compound & space group & system & functional & remark & CBM depth below vacuum [eV] \\
\hline
Ga$_4$AlAs$_4$Sb (11$\bar{2}$0) & R3m & thickness t = 6.1 Å & PBEsol & - & 4.9 \\
Sr$_2$CuP$_2$O$_8$ (001) & C2/m & thickness t = 6.3 Å & PBEsol+SOC & not the ground state & 5.0 \\